Calculated properties

HSE12s run on LaScZn2 (1 1 0) surface (P4/mmm), t_film = 4.9 Å (remark: doubtful: it includes the strain energy of another functional's geometry) finished: surface energy = 1.06 J m⁻²
r2SCAN+D3(BJ) run on La4Cu3S4O4 (Fmm2), neutral La_i center, 30-atom cell, μi = μi(pure element) finished: E_form = -0.91 eV
r2SCAN run on MgAg8Sn2 (P-1) finished: DOS within ~0.4 eV of EF = 0.272 states/eV per atom
PET-OMat-S (machine-learned potential) run on SrPdGa2Si (C2) finished: K0 = 67 GPa